Computed values

| Formula | Space group | Method | Result |
|---|---|---|---|
| GaZnNi14 | Amm2 | r2SCAN meta-GGA | states at the Fermi level 1.03 per eV per atom |
| RbPbBiO3 | P21/m | r2SCAN meta-GGA | electron density of states mass 0.71 m_e; effective density of conduction states at 300 K 1.5e+19 per cm³; distance to the next conduction band 0.84 eV; hole mass 2.3 m_e; hole density of states mass 4.2 m_e; effective density of valence states at 300 K 2.2e+20 per cm³ |
| Ni2Fe3TiP6O24 | R3 | HSE06 hybrid DFT | calculated band gap 0.0 eV |
| C9H14N2O2S2 | P-1 | r²SCAN+rVV10 | shear modulus 3.9 GPa; Young's modulus 10.5 GPa; Poisson ratio 0.35; density 1.47 g/cm³; hydrostatic bulk modulus 11.3 GPa; universal anisotropy index 7.4 |
| ZrSr2O4 | Pbam | r2SCAN meta-GGA | hole mass (along b) 2.0 m_e; hole mass (along c) 2.5 m_e; hole mass (along a) 6.6 m_e |
| Na2YMoO4(PO4) | Ibca | r2SCAN meta-GGA | energy above hull 22 meV/atom; cohesive energy 5.63 eV/atom; density 3.47 g/cm³ |
| Ru(TeO3)2 | P21/c | r2SCAN meta-GGA | electrons per atom (filled shells, O 2p) 4.9; band centre from the valence band top (filled shells, O 2p) -4.11 eV |
| MnAu4Bi | P4/mmm | r2SCAN meta-GGA | unscreened plasma energy of free electrons 6.16 eV; least unscreened plasma energy over polarisations 5.39 eV; lowest plasmon 10.31 eV; plasmonic quality −ε1/ε2 at 633 nm 0.64; sunlight absorbed by an opaque piece 30 %; daylight through a 10 nm film 24 % |
| Zn3NbHf2 | P4/mmm | r2SCAN meta-GGA | mean Bader basin volume (Hf) 16.2 Å³; mean Bader basin volume (Nb) 17.3 Å³; mean Bader basin volume (Zn) 17.7 Å³ |
| Au7Cu5Mg | Imm2 | r2SCAN meta-GGA | interband ε2 (0.5 eV) 108; interband ε2 (0.75 eV) 59; interband ε2 (1 eV) 27; interband ε2 (1.25 eV) 15; interband ε2 (1.5 eV) 11; interband ε2 (2 eV) 8.5 |
| Hf5N4 | R-3m | r2SCAN meta-GGA | nearest neighbours (Hf–N) 2.21 Å |
| ordered Hg0.5Zn0.5Te | Cm | r²SCAN+rVV10 | mean Bader basin volume (Hg) 29.1 Å³; mean Bader basin volume (Zn) 17.2 Å³; mean Bader basin volume (Te) 39.2 Å³ |
| ZnSc3C | Pm-3m | r2SCAN meta-GGA | mean Bader charge (Sc) 1.53 e; mean Bader charge (Zn) -2.16 e; mean Bader charge (C) -2.41 e |
| Ca2RbCs2Cl7 | I4/mmm | r²SCAN+rVV10 | distance to the next valence band 0.00 eV |
| ZrCa6Se8 | Fm-3m | r²SCAN+rVV10 shifted to the HSE06 gap | direct absorption at 589 nm 0.00 per μm; efficiency of an ideal solar cell 0.5 μm thick by direct absorption 10.6 % |
| Ni5Ca2C3 | P4/mbm | r2SCAN meta-GGA | formation energy -0.2 eV/atom |